Calculated properties

second transition state in the aqueous oxidation of the Ge-Si bond of Ge(OH)2F-SiH3 (a cluster model of SiGe) by peracetic acid, 3 further explicit waters, etchant at 1 mol/L, multistep oxidation; at this point: Si-O forms and Ge-O breaks by ωB97M-V/SMD//B3LYP-D4 => Wiberg index of the scissile Ge–Si bond to the leaving group 0.86, IAO atomic charge at the Ge centre 1.34 e, IAO-derived partial atomic charge on the Si being displaced 0.52 e
(0001) surface of GaN with an Cl : top-Ga ratio of 3 : 4, ligand transfer Cl* + H(Me2amd) → Me2amd* + HCl (Me2amd = N,N'-dimethylacetamidinate), which hands Me2amd to a top Ga atom (originally bonded to 3 N and 2 Cl), 1.05 nm² surface cell by rev-vdW-DF2//r²SCAN+rVV10 (remark: not checked against measurements; includes a rearrangement after desorption; the polar slab has an unscreened field) => energy to desorb the gaseous product -0.43 eV
amorphous oxide of In and Ga in the atomic ratio 1:1, Ga atom (bonded to 4 O; 2.87 Å from the defect) at an O vacancy (charge +2; the missing O was bonded to 3 Ga; nearest metals Ga at 2.2 Å, Ga at 2.2 Å, Ga at 2.8 Å, Ga at 2.9 Å and Ga at 3.5 Å) by LAK on r²SCAN geometries (remark: such values missed their lab check; a learned potential made the glass) => ⁷¹Ga quadrupolar coupling constant C_Q 7.7 MHz
As1 Ga1, defect pair of an O-on-As substitution and an O-on-As substitution (O_As–O_As), charge +2, C2v symmetry, local vibrational mode: the 4th highest of 6, shared by the defect's O and O by DFT (r2SCAN) => Δω_harm (¹⁶O → ¹⁸O at both defect O atoms) -20.6 cm⁻¹
4H-SiC [P63mc, No. 186], Ru at an interstitial site (Ru_i), 4H polytype, charge -1, spin 1/2, about C1 symmetry, nucleus: C with 4 Si at 1.85 to 1.89 Å, 4.7 Å from the atom with the most spin by PBEsol on HSE06 geometries => ¹³C isotropic hyperfine parameter a_iso 23.2 MHz, b(¹³C) (where A∥ = a + 2b) 2.26 MHz, atomic spin population (Voronoi partitioning) 0.024 electrons
amorphous Na2Si2O5, one Ar atom, at one cell's lowest site, centred 2.26 Å from the nearest atom of the undisturbed glass, closest contact Ar to Na 2.73 Å, at rest by r²SCAN+rVV10 (remark: a learned potential made the glass; bonds of the glass change) => highest harmonic frequency of the guest (host atoms fixed) 150 cm⁻¹, guest harm. vib. freq. (2nd highest, glass fixed) 100 cm⁻¹, ω_harm of the guest (3rd highest mode, fixed host) 50 cm⁻¹
C2H5(ads) on Ru(0001) at a preadsorbed dmpd coverage of 1.3 nm⁻², 1.59 nm² cell, dmpd: 2,4-dimethylpentadienyl by rev-vdW-DF2 (remark: this method missed its lab check on clean surfaces) => ΔEf [CH4(g)/H2(g) reference] 0.91 eV
amorphous Ga-Zn oxide (Ga:Zn = 1:2), O atom (bonded to 1 Ga and 2 Zn; 2.90 Å from the defect) at interstitial H (charge -1; as H on metal; nearest metals Ga at 1.6 Å, Zn at 2.9 Å, Zn at 3.1 Å, Ga at 3.2 Å and Zn at 3.4 Å) by DFT (r2SCAN) (remark: not checked against measurements; a learned potential made the glass; usually not the lowest form at this charge; without the cell's charged background, about 0.2 eV higher per unit of positive charge; with the core hole its sign may differ) => O 1s binding energy shift in the initial-state approximation, relative to the O mean in the pristine film -0.74 eV, defect-induced initial-state shift in the O 1s binding energy of the same atom -0.36 eV
initially bare Cu(110), then modified (added Br: 8.4 per nm²), recoil ejection of Br from the surface, kick along the outward normal to the Br atom, which has 2 Br-Cu bonds to the surface and is outermost, 0.72 nm² cell at 0 K by r²SCAN molecular dynamics (remark: not checked against measurements) => estimated outward kinetic energy Ek retained by the bromine atom after ejection by a recoil of 4.441 eV 1.25 eV
monolayer of WSe2, one impact of a neutral 25 eV Xe atom, incident along the normal, on a line that passes 0.51 Å from Se at the top and 1.48 Å from W 1.7 Å below the top, slab at 0 K by PBEsol on r²SCAN geometries (remark: not checked against measurements; one trajectory, not a mean) => permanent energy change of the relaxed substrate and any sputtered or scattered species at rest, referenced to the unbombarded substrate and free projectile 6.38 eV
zinc-blende ZnS [F-43m], N on S's site, net spin 1 μB at charge 0 and 0 μB at charge -1 by DFT (r2SCAN) (remark: one charge would lose its carrier to a band; such energies were too low in their lab check) => photon energy of vertical emission on electron capture at charge 0, if radiative 1.31 eV, vertical photoionization energy for hole emission from charge state 0 1.40 eV
bare MgO(100), ordered monolayer of the thiol C8H18S (R-SH → RS* + H*, R = octyl, H* on a surface anion), 4.55 molecules per nm², 2 per cell by BEEF-vdW on rev-vdW-DF2 geometries (remark: this kind of calculation missed its lab check; such changes were mostly too negative; protons moved, so the layer isn't quite the equation's product) => work function shift ΔΦ on coating (vacuum-level step, excluding band bending) 0.76 eV
monoclinic HfO2 [P21/c], N on O's site next to Sc on Hf's site, in its lowest form at each charge by hybrid DFT (HSE06) (remark: the supercell may bias an open shell's anisotropy; not checked against measurements) => P_min (q = +1, EF at VBM), lowest principal value of the elastic dipole tensor Pij (P > 0 for expansion) -0.9 eV, second-largest principal value of the elastic dipole tensor Pij at q = +1 with the Fermi level at the valence band edge (positive sign for expansion) 1.0 eV, largest principal value of the elastic dipole tensor in charge state +1 with the Fermi level at the VBM (positive for lattice expansion) 7.0 eV
the first transition state in the aqueous cleavage of the Si-P bond of SiH2(OH)-PH2 (a cluster model of phosphorus-doped silicon) by HF2⁻ with NH4⁺, 3 further explicit waters, etchant at 1 mol/L, its parts already together, associative path; at this point: Si-F forms and 2 H transfers by ωB97M-V/SMD//B3LYP-D4 => Wiberg index of the scissile Si–P bond to the leaving group 0.94, IAO atomic charge at the Si centre 1.00 e, IAO-derived partial atomic charge on the P being displaced -0.16 e, Wiberg index of the developing Si···F bond 0.12
amorphous In-Ga-Zn-O (In:Ga:Zn = 2:1:2), random atom, pristine by HSE06 ΔSCF on r²SCAN geometries (remark: not checked against measurements; a learned potential made the glass) => ΔEB(Ga 2p) relative to the Ga average in the defect-free film (mean of 14 sites) -0.05 eV, Ga 2p chemical shift with respect to the average Ga 2p binding energy in the defect-free film, lowest of 14 sites -0.41 eV, Ga 2p core-level binding energy shift relative to the Ga average in the defect-free film (maximum over 14 sites) 0.30 eV, 1σ spread of the Ga 2p core-level binding-energy shift over 14 sites 0.20 eV, Ga 2p XPS binding-energy shift from the element's average in the defect-free film (mean over the 10 sites 4-fold coordinated by O) -0.01 eV, Ga 2p XPS binding-energy shift from the element's average in the defect-free film (mean over the 4 sites 5-fold coordinated by O) -0.14 eV
clean bixbyite In2O3(111) surface, C atom (bonded to 3 H and N; C-N 1.46 Å; one of 5 alike) of intact adsorbed HfCp(NMe2)3, adsorbate coverage of 0.56 per nm² by r²SCAN ΔSCF on r²SCAN+rVV10 geometries (remark: its lab check passed, but had no case like this; at best metastable, as a reacted form is lower) => C 1s BE (vs. E_vac of the adsorbate-free surface, one-point calibration to experiment) 291.07 eV
reaction Rh(acac)(cod)* → Rh(cyclo[CH2CH2CHCHCH2CHCHCH])(acac)* + H* on Rh(211) precovered with 7.3 CO per nm², 1.78 nm² cell, acac: acetylacetonate, cod: 1,5-cyclooctadiene by rev-vdW-DF2 => carbon-hydrogen distance in the activated complex (bond being broken) 1.61 Å, TS imaginary mode frequency with a frozen slab (absolute value) 873 cm⁻¹, Bader charge on the adsorbate in the transition state (net) 0.24 e, zero-point energy correction to the forward activation energy -0.24 eV
single argon atom on a suspended single-layer 1H-MoSe2 membrane with one selenium atom missing from its upper side by rev-vdW-DF2 on r²SCAN+rVV10 geometries (remark: r2SCAN+rVV10 missed its lab check on the few such cases measured) => physisorption energy on the upper side, negative if bound -0.135 eV, adsorption energy (in its physisorption well on the way out below, negative if bound) -0.085 eV
initially unpassivated aluminum (100) surface with sulfur adsorbed to an areal density of 9.4 atoms/nm², reaction H2S(g) → S(surface) + H2(g), 1.27 nm² surface cell by RPBE//r²SCAN+rVV10 (remark: r2SCAN+rVV10 missed its lab check; a rebuilt layer, which a real surface needn't reach) => average ΔE of reaction over the coverage range from zero to the present coverage -1.29 eV
gaseous MoF5(hmds), name: (bis(trimethylsilyl)amido)pentafluoromolybdenum by ωB97X-D3(BJ) => min. Mo-F distance (centre to ligand) 1.848 Å, largest Mo–F separation between centre and ligand 1.879 Å, Mo–N separation 1.858 Å, smallest F–Mo–F bond angle 85 deg, widest F–Mo–F angle 176 deg, smallest F–Mo–N bond angle 92 deg
GaN:Lu (33.3 cat%), layered hexagonal structure with the layers fixed flat, wz (0001) in-plane lattice, ε∥ = +2%, 1 SQS, Ga32Lu16N48 by HSE06 on r²SCAN+rVV10 geometries (remark: not checked against measurements) => energy of the highest occupied state measured from the wurtzite film's, with the anions as the common reference 0.67 eV, energy of the lowest unoccupied state measured from the wurtzite film's, with the anions as the common reference 0.23 eV
the aqueous cleavage of the In-O bond of In(OH)2(H2O)-OZn(OH)(H2O)2 (a cluster model of an oxide of In, Ga, Zn or Sn, such as IGZO or ITO) by H3PO4, 3 further explicit waters, etchant at 1 mol/L, a path on which the metal first binds the new group by PBE0-D3(BJ)/SMD//B3LYP-D4 (remark: this method missed its lab check; the change with temperature is unreliable; the metal has fewer neighbors than in many solids, so may react far more easily than its film; the metal may hold too few waters; ωB97M-V's barriers on metals are below measured ones; forms with a further bridge, which can be much lower, were left out) => log10(k_Eyring/s⁻¹) per bond at 80 °C with 1 mol/L etchant 8.6, log10(k_Eyring/s⁻¹) per bond at 160 °C with 1 mol/L etchant 9.4
cyclo-CH2CH2CH2CHCHCH adsorbed on the Al/Ru-terminated RuAl(110) surface by rev-vdW-DF2 (remark: this method missed its lab check) => ΔEf [CH4(g)/H2(g) reference] 4.15 eV
two-step thermal ALD of TiSi2 on Si/Ti-terminated C54-TiSi2(131) (axes a < b < c) (Ti(CH3CH(CH3)O)4 pulse, then Si2H6 pulse), doses: 10 Pa for 2 s then 100 Pa for 10 s, with 5 s purges by a mean-field microkinetic model on rev-vdW-DF2 (worse than guessing on published processes) (remark: this model missed its lab check; growth from the precursor alone may be false; the model has no sink for the precursor's carbon, so any that stays limits growth; saturation is unsure, as dense layers rebuild the surface; no growth of TiSi2, with solid SiC favoured; that may be false, as this functional puts deposition too far uphill) => net areal density of Si atoms added per cycle at 400 °C 0.00 atoms/nm², net areal density of Ti atoms added per cycle at 400 °C 0.00 atoms/nm²